1. Al3Au2RhZr2Hf [Amm2, #38]: DFT-r2SCAN interband contribution to ε_2 at 0.5 eV 40, interband contribution to ε_2 at 0.75 eV 31, interband contribution to ε_2 at 1 eV 30, interband contribution to ε_2 at 1.25 eV 30, interband contribution to ε_2 at 1.5 eV 28, interband contribution to ε_2 at 2 eV 19
2. ZnCuTi [P-62m, #189]: DFT-r2SCAN ⟨V_Bader⟩(Ti) 11.0 Å^3, ⟨V_Bader⟩(Cu) 15.7 Å^3, ⟨V_Bader⟩(Zn) 15.1 Å^3
3. RhPdSr2N2 [Pmmm, #47]: DFT-r2SCAN G 46.7 GPa, Young's modulus E 121 GPa, Poisson ratio 0.30, D_calc 6.15 g/cm³, incompressibility K 92.1 GPa, universal anisotropy index A^U 2.1
4. Al2CaBa2Sb4 [C2/m, #12]: r2SCAN shifted to the HSE06 gap + SOC calculated absorption edge offset above E_g 0.18 eV, direct optical absorption onset E_onset at 10 μm⁻¹ 1.67 eV, absorption coefficient at 589 nm from direct transitions 18 per μm, photovoltaic efficiency limit of a 0.5 μm film from direct optical transitions 5.1 %
5. BeCsP [P4/nmm, #129]: r2SCAN+rVV10 volume-normalized absorption cross section of a small nanosphere in water (400–700 nm) 7.2 μm²/μm³, volume-normalized absorption cross section of a small nanosphere in water (700–1350 nm) 6.6 μm²/μm³
6. CuGa2GeO6 [P1]: DFT-r2SCAN G 78.7 GPa, Young's modulus E 208 GPa, Poisson ratio 0.32, D_calc 6.34 g/cm³, incompressibility K 184 GPa, universal anisotropy index A^U 1.2
7. Ga2CdLi8 [R-3m, #166]: DFT-r2SCAN plasma energy 5.63 eV, Fermi-surface rms average of v_F 7.63 ×10⁵ m/s, ρ·λ 12.4 ×10⁻¹⁶ Ω m², ω_p,min 5.52 eV, maximum Drude plasma frequency 5.69 eV, product of bulk resistivity and mean free path (ρ_0λ) along the optimal axis 12.0 ×10⁻¹⁶ Ω m²
8. Ca3Rb4F10 [I4/mmm, #139]: DFT-r2SCAN ΔH_f -3.62 eV/atom
9. LiLaPaN3 [Cmcm]: DFT-r2SCAN electron effective mass along a 0.78 m₀, electron m* (∥ b) 0.86 m₀, electron effective mass along [001] 1.2 m₀
10. SnGa2CaO6 [R-3, #148]: DFT-r2SCAN electron effective mass 0.37 m₀
11. CaNiAs [P-6m2]: DFT-r2SCAN R(450 nm) 42 %, R(550 nm) 38 %, R(633 nm) 54 %, R(650 nm) 55 %
12. NiMg3Ca [Cmmm, #65]: DFT-r2SCAN bulk modulus K 43 GPa
13. USc2Cs2Te6 [C2/m, #12]: r2SCAN+rVV10 ΔH_f -1.36 eV/atom
14. Fe10Sr10O27 [Pmm2, #25]: r2SCAN+U number of electrons in occupied 3d states per Fe atom 5.7, centroid of the occupied Fe 3d PDOS (E_F = 0) -5.77 eV, number of electrons in occupied 2p states per O atom 5.2, centroid of the occupied O 2p PDOS (E_F = 0) -2.89 eV
15. 6-MnP4: r2SCAN + SOC spin splitting ΔE_VB 0.00 meV, α (VB spin splitting) 0.00 eV Å, CB spin splitting 0.00 meV, spin-splitting coefficient α_CB 0.00 eV Å
16. PbRa3S4 [Pmmm, #47]: r2SCAN + SOC spin splitting ΔE_VB 0.00 meV, α (VB spin splitting) 0.00 eV Å, CB spin splitting 0.00 meV, spin-splitting coefficient α_CB 0.00 eV Å
17. Bi15YO24 [Pm, #6]: DFT-r2SCAN number of electrons in occupied 2p states per O atom 5.0, O 2p-band center vs. VBM (occupied states) -2.26 eV
18. Al2ZnAu4Mg [R-3m, #166]: DFT-r2SCAN interband contribution to ε_2 at 0.5 eV 57, interband contribution to ε_2 at 0.75 eV 24, interband contribution to ε_2 at 1 eV 21, interband contribution to ε_2 at 1.25 eV 27, interband contribution to ε_2 at 1.5 eV 34, interband contribution to ε_2 at 2 eV 24
19. Ga4Au5Cu [C2/m, #12]: DFT-r2SCAN bulk modulus K 101 GPa
20. Pt4HfSc3 [Pmmm, #47]: DFT-r2SCAN volume-normalized absorption cross section of a small nanosphere in water (400–700 nm) 31 μm²/μm³, volume-normalized absorption cross section of a small nanosphere in water (700–1350 nm) 5.7 μm²/μm³
21. AgCo2Y3 [P4/mmm, #123]: DFT-r2SCAN N(E_F) 0.48 per eV per atom
22. Pd4CuSe8 [F-43m, #216]: DFT-r2SCAN position of the reflectivity dip 460 nm, R at the reflectance dip 53 %
23. AgIrBa4 [C2/c, #15]: DFT-r2SCAN ΔH_f -0.20 eV/atom
24. Mn8TaSc3 [P1, #1]: DFT-r2SCAN elastic stiffness C11 166 GPa, elastic stiffness C12 27.1 GPa, elastic stiffness C13 22.3 GPa, elastic stiffness C22 186 GPa, elastic stiffness C23 19.5 GPa, elastic stiffness C33 172 GPa
25. In3O2F5 [Pnma, #62]: DFT-r2SCAN bulk modulus K 123 GPa
26. Mo2CeTlO8 [P-3m1, #164]: r2SCAN+U electron effective mass 2.00 m₀
27. AlGaZn2Sr [Imm2, #44]: DFT-r2SCAN avg. Bader charge (Sr) 1.35 e, avg. Bader charge (Zn) -0.52 e, avg. Bader charge (Ga) -1.14 e, avg. Bader charge (Al) 0.84 e
28. CrGaMgO4 [P4122, #91]: r2SCAN+U in-plane (ab) electron effective mass 2.3 m₀, electron effective mass along [001] 6.0 m₀
29. CrTiGe [I4/mmm, #139]: DFT-r2SCAN bare Drude plasma energy 3.25 eV, minimum unscreened plasma energy over polarizations 2.49 eV, energy of the lowest-lying plasmon 18.29 eV, −ε_1/ε_2 at 633 nm 0.05, percentage of solar radiation absorbed by an opaque slab 45 %, luminous transmittance of a 10 nm thick film 26 %
30. Zr8Sc [I4/mmm, #139]: DFT-r2SCAN R(450 nm) 51 %, R(550 nm) 53 %, R(633 nm) 58 %, R(650 nm) 59 %
31. NpNaCsBr6 [P-31c, #163]: r2SCAN+U modulus of the sodium nuclear quadrupole coupling e²Qq/h 0.262 MHz, position of the highest-frequency peak in the sodium NQR spectrum 0.131 MHz, V_zz(Br) 11.6 ×10²¹ V/m², η_Q(Br) 0.39, modulus of the bromine nuclear quadrupole coupling e²Qq/h 86.6 MHz, position of the highest-frequency peak in the bromine NQR spectrum 44.4 MHz
32. Tl4RbI5 [Immm, #71]: DFT-HSE06 calculated minimum direct energy gap 3.02 eV, calculated E_gap with SO coupling 2.58 eV, calculated direct band gap with SOC 2.58 eV